First-principles data

formula  case  method  remark  result
a-SiO₂ slab with a surface OH concentration of 4.1 per nm²  reaction O-H* + O-Y(OH)2* → (O)2Y(OH)* + H2O (condensation; following O-H* + YCp3 → O-Y(C5H5)2* + CpH and then O-Y(C5H5)2* + H2O → O-Y(C5H5)(OH)* + CpH and then O-Y(C5H5)(OH)* + H2O → O-Y(OH)2* + CpH; the grafted Y is bonded to two O and one OH of the surface), 1.45 nm² cell  transition-state theory on r2SCAN+rVV10  not checked against measurements; a surface group had already gained or lost an atom, unlike in the equation; may be largely strain; one patch of a glass that a learned potential made; the products lie above the transition state; the starting fragment isn't quite the equation's  log10 of the rate constant of crossing the barrier in s⁻¹ (from the start of the path, 100 °C) 11.2; log10 of the rate constant of crossing the barrier in s⁻¹ (from the start of the path, 200 °C) 11.3; log10 of the rate constant of crossing the barrier in s⁻¹ (from the start of the path, 300 °C) 11.4; log10 of the rate constant of crossing the barrier in s⁻¹ (from the start of the path, 400 °C) 11.5
(2×1) Ge(100) with one hydrogen atom chemisorbed on each atom of the surface dimers  etch step (*Ge)2(*GeH)Ge(OCH3) + HCl(g) → (*Ge)2GeCl(OCH3) + *GeH2 (HCl breaking the Ge-Ge dimer bond), 1.28 nm² cell  transition-state theory on r2SCAN+rVV10  this method missed its lab check on barriers; a proton is already shared or passed in the adsorbed state  log10 of the rate constant of crossing the barrier in s⁻¹ (from the adsorbed state, 25 °C) -11.3; log10 of the rate constant of crossing the barrier in s⁻¹ (from the adsorbed state, 250 °C) -0.7; log10 of the rate constant of crossing the barrier in s⁻¹ (from the adsorbed state, 600 °C) 5.0
β-Si₃N₄(0001) with respective NH₂ and NH surface densities of 6.0 and 6.0 nm⁻²  reaction Ta-N-H* + BCl3 → Ta-N-BCl2* + HCl (next cycle's ligand exchange; following N-H* + TaCl5 → N-TaCl4* + HCl and then N-TaCl4* + NH3 → N-TaCl3(NH2)* + HCl and then N-TaCl3(NH2)* + NH3 → N-TaCl2(NH2)2* + HCl and then N-TaCl2(NH2)2* + NH3 → N-TaCl(NH2)3* + HCl and then N-TaCl(NH2)3* + NH3 → N-Ta(NH2)4* + HCl; the grafted Ta is bonded to one NH of the surface), 1.50 nm² cell  transition-state theory on HSE06-D3(BJ)//r2SCAN+rVV10 with a ωB97M-V cluster correction  r2SCAN+rVV10 missed its lab check on barriers; the products lie above the transition state  log10 of the rate constant of crossing the barrier in s⁻¹ (from the adsorbed state, 100 °C) -0.9; log10 of the rate constant of crossing the barrier in s⁻¹ (from the adsorbed state, 200 °C) 2.0; log10 of the rate constant of crossing the barrier in s⁻¹ (from the adsorbed state, 300 °C) 3.8; log10 of the rate constant of crossing the barrier in s⁻¹ (from the adsorbed state, 400 °C) 5.1
clean Si(001)-2×1  reaction SiH3Cl(g) → SiH2Cl* + H* (dissociative adsorption) at neighbouring atoms of two dimers in one row (bare Ge and bare Ge), 2.36 nm² cell  transition-state theory on rev-vdW-DF2//r2SCAN+rVV10  r2SCAN+rVV10 missed its lab check on barriers; a state with two lone dangling bonds may have a lower, spin-polarized form  log10 of the rate constant of crossing the barrier in s⁻¹ (from the adsorbed state, 800 °C) 8.7; log10 of the rate constant of crossing the barrier in s⁻¹ (from the adsorbed state, 1000 °C) 9.1
otherwise clean GaAs(110) surface  reaction CH3* + H* → CH4(g) (recombinative desorption) at two bonded surface atoms (Ga-CH3 and Bi-H), 1.35 nm² cell  transition-state theory on r2SCAN+rVV10  this method missed its lab check on barriers  log10 of the rate constant of crossing the barrier in s⁻¹ (400 °C) 6.3; log10 of the rate constant of crossing the barrier in s⁻¹ (550 °C) 7.5; log10 of the rate constant of crossing the barrier in s⁻¹ (700 °C) 8.3
Cl-covered Ta(110) (0.8 Cl atoms per nm² on the terrace)  etch step *TaCl + *Cl → TaCl2(g) (the Ta is an adatom, and takes Cl from the terrace), 1.23 nm² cell  transition-state theory on r2SCAN+rVV10  not checked against measurements; a higher saddle may lie on the way; the products lie above the transition state  log10 of the rate constant of crossing the barrier in s⁻¹ (25 °C) 7.2; log10 of the rate constant of crossing the barrier in s⁻¹ (250 °C) 9.5; log10 of the rate constant of crossing the barrier in s⁻¹ (600 °C) 10.7
ZrF₄ (β polymorph), (100) surface  ligand transfer F* + CH3COOH → CH3COO* + HF, which hands CH3COO to a top Zr atom (originally bonded to 6 F), 1.54 nm² cell  transition-state theory on r2SCAN+rVV10  this method missed its lab check on barriers; a lower path may exist; the products lie above the transition state  log10 of the rate constant of crossing the barrier in s⁻¹ (from the adsorbed state, 150 °C) 0.0; log10 of the rate constant of crossing the barrier in s⁻¹ (from the adsorbed state, 250 °C) 2.4; log10 of the rate constant of crossing the barrier in s⁻¹ (from the adsorbed state, 350 °C) 4.1
Si(110) with H termination away from the reaction site  reaction SiHCl3(g) → SiCl3* + H* (dissociative adsorption) at two top atoms that face each other across a trough (bare Si and bare Si), 1.25 nm² cell  transition-state theory on r2SCAN+rVV10  this method missed its lab check on barriers  log10 of the rate constant of crossing the barrier in s⁻¹ (from the adsorbed state, 800 °C) 11.7